## In-Ga-O in the amorphous phase (In:Ga at. ratio 3:1), O atom (bonded to 4 In; 3.47 Å from the defect) at an O vacancy (charge 0; the missing O was bonded to 3 In and 1 Ga; nearest metals Ga at 1.6 Å, In at 1.9 Å, In at 2.4 Å, In at 2.5 Å and In at 3.7 Å)
r²SCAN results
remark: such values missed their lab check; a learned potential made the glass
oxygen-17 quadrupolar coupling C_Q: -1.51 MHz
quadrupolar asymmetry: 0.86

## amorphous HfO2 film surface with an areal OH density of 6.7/nm², reaction O-[C6H11]* + HfCl4 → O-HfCl3* + [C6H11]Cl at a full inhibitor layer of 3-hexyne (bound by hexyne + H* → C6H11*; 2.5 per nm²), less one molecule per cell,, lateral cell area 1.19 nm², under 10 Pa of gas
transition-state theory on ωB97M-V//r2SCAN+rVV10 results
remark: not checked against measurements; one patch of a glass that a learned potential made; with estimated vibrations
common logarithm of the forward reaction rate coefficient (per second, from the adsorbed state) at 250 °C: -7.3

## Ru(CO)4* → Ru(CO)3* + CO* on Ru(0001) precovered with 7.9 O atoms/nm², supercell area of 1.02 nm²
harmonic transition-state theory on rev-vdW-DF2 results
remark: this method missed its lab check on clean surfaces' barriers
log10 of the rate constant of the forward reaction in s⁻¹ at 200 °C: 10.8
log10 of the rate constant of the forward reaction in s⁻¹ at 300 °C: 11.2
log10 of the rate constant of the forward reaction in s⁻¹ at 400 °C: 11.4
log10 of the backward rate constant in site⁻¹ s⁻¹ at 300 °C and unit coverages: 10.0
log10 of the reactive sticking probability at 300 °C, assuming no blocking by the layer: 0.0

## an isolated pair of neutral Ne and Mg atoms, lowest electronic state found, positive if the Mg end is positive
scalar-relativistic r2SCAN results
μ at 2.4 Å separation: -1.37 D
μ at 2.6 Å separation: -1.00 D
μ at 2.8 Å separation: -0.71 D
μ at 3 Å separation: -0.48 D
μ at 3.25 Å separation: -0.29 D

## an isolated pair of neutral Co and Pb atoms, lowest electronic state found, head-on collision, by centre-of-mass energy
scalar-relativistic MP2 results
remark: not checked against measurements; lacks spin-orbit coupling, which matters here; far from CCSD(T), as second order isn't enough
r_min at 10 eV: 1.579 Å

## α-aluminum oxide, native Al interstitial (Al_i), charge 0, spin 1/2, about C3 symmetry, nucleus: O with 3 Al at 1.75 to 1.80 Å, 2.94 Å from the atom with the most spin, mean of 3 alike
HSE results
remark: the state is in doubt
isotropic ¹⁷O hyperfine constant A_iso: -42.0 MHz
uniaxial hyperfine constant b of the oxygen-17 nucleus (A∥ = a + 2b): -7.09 MHz
integrated spin magnetization in the atom's Voronoi volume: 0.050 electrons
s contribution to the site's PAW-sphere spin magnetisation: 0.005 electrons
p-orbital spin population in the atom's PAW sphere: 0.031 electrons

## diamond cubic Si in Fd-3m, vacancy of Si next to interstitial H, charge 0, Cs symmetry, local vibrational mode: the highest of 3, mainly a stretch of Si-H
r²SCAN results
kinetic energy distribution (KED) fraction for the H atom in the defect: 0.97
kinetic energy fraction of the mode localized on a Si neighbor at 1.49 Å from the defect H: 0.03
angle of the mode eigenvector to a ⟨111⟩ axis at the defect's hydrogen atom: 3 deg

## wurtzite gallium nitride in P63mc, substitutional Ge impurity at the N site (GeN), charge +1, spin 1, about C3v symmetry, nucleus: Ga with 4 N at 1.96 Å, 3.31 Å from the atom with the most spin
PBEsol on HSE06 geometries results
remark: the isotropic part lacks core polarization
isotropic hyperfine parameter a(⁶⁹Ga): -9.27 MHz
⁶⁹Ga anisotropic hyperfine parameter b (A∥ = a + 2b): -0.30 MHz

## the gas-phase ion-pair formation e⁻ + Mo(CO)(PF3) → Mo(PF3)⁻ + CO⁺ + e⁻
r2SCAN-D4//ωB97X-D3(BJ) results
remark: not checked against measurements; a ground state's spin is unsure
thermochemical onset at 0 K: 15.06 eV

## cobalt disilicide in Fm-3m, free-standing 1.84 nm thick (111) film, conduction along [10-1] at 300 K, partitioned by atomic-sphere projection weights, slab of 18 atomic layers cleaved to leave Si 0.77 Å above the underlying Co plane on each face, ordered array of 8.2 N adatoms per nm² on the upper face
r²SCAN results
remark: the adsorbed layer is unstable against desorbing as molecules
ballistic conductance projected onto layer 6 from the top (Si), normalised to the total: 1.5 %
ballistic conductance projected onto layer 7 from the top (Si), normalised to the total: 1.7 %
ballistic conductance projected onto layer 8 from the top (Co), normalised to the total: 12.3 %
ballistic conductance projected onto layer 9 from the top (Si), normalised to the total: 1.8 %
ballistic conductance projected onto layer 10 from the top (Si), normalised to the total: 1.6 %
ballistic conductance projected onto layer 11 from the top (Co), normalised to the total: 13.4 %

## bare RuAl(110), C atom (bonded to 3 H and N; one of 6 alike) of intact adsorbed SiH(NMe2)3, coverage 1.00 per nm²
r2SCAN ΔSCF on r2SCAN+rVV10 geometries results
remark: not checked against measurements; at best metastable, as a reacted form is lower; the hole is probably overscreened in this small cell
C 1s core-electron binding energy shift (ΔCEBE) from C attached to 3 H and one N in gaseous (Me2N)3SiH, with the substrate's pre-adsorption work function φ added: -0.41 eV
final-state (screening) part of the C 1s shift (relative to C bonded to 3 H and N in gaseous SiH(NMe2)3, after adding the adsorbate-free surface's work function): -2.14 eV

## InGaZnO4 in the amorphous phase, O atom (bonded to 1 In, 1 Ga and 2 Zn; 2.92 Å from the defect) at interstitial H (charge -1; as a hydroxyl; nearest metals Zn at 2.4 Å, Zn at 2.4 Å, Zn at 2.5 Å, In at 2.7 Å and Ga at 2.8 Å)
r²SCAN results
remark: such values missed their lab check; a learned potential made the glass; metals trap two of the electrons, and in HSE06 such forms are almost never as stable as charge +1; includes a lasting rearrangement of the glass
oxygen-17 quadrupolar coupling C_Q: 3.96 MHz
quadrupolar asymmetry: 0.71